Calculated properties

We ran PET-OMat-S (machine-learned potential) on Au5AsS4 (P-1) (remark: doubtful: it relaxed to a cell whose proportions differ from the given one's by over 8%; without LO-TO splitting) and found that its highest optical phonon frequency at Γ is 342 cm⁻¹. When Ta5WRu4 (P4/mmm) is calculated with HSE, the mean density of states in a window of roughly ±0.2 eV centred on E_F is 0.727 states/eV per atom. We ran PET-MAD-S 1.6 (machine-learned potential) on W4SiC (P4/mcc) and found that its shear modulus (VRH average) is 128.9 GPa, its E_VRH is 334.9 GPa, its isotropic Poisson ratio (VRH) is 0.299, its speed of sound (longitudinal, polycrystalline) is 5.260 km s⁻¹, its isotropic aggregate V_S is 2.816 km s⁻¹ and its Debye temperature from elastic constants is 396.1 K. When R-Nb2O5 (C2/m) is calculated with r²SCAN, the electron band mass is 0.67 mₑ. In experiments on Nb2O5 (phase not stated), the electron mass is 3 m_e (density-of-states). We ran GGA-PBE on HfZr5Ti4Mn6 (Amm2) and found that its formation energy is -0.06 eV atom⁻¹. When K2GeBr4 (I4/mmm) is calculated with MS0, the mean atomic volume is 35.6 Å³ per atom. We ran HSE03 on Zn4GaAlO7 (P63/mmc) (on the lattice of Zn4InAlO7) and found that its calculated bandgap is 2.56 eV. We ran BEEF-vdW on rutile VO2 (P42/mnm) (-3% uniaxial strain along [110]) and found that its mean density of states in a window of roughly ±0.2 eV centred on E_F is 0.542 states/eV per atom, its spin polarization near the Fermi level is 99.60 % and its highest spin moment of any atom is 1.088 μ_B.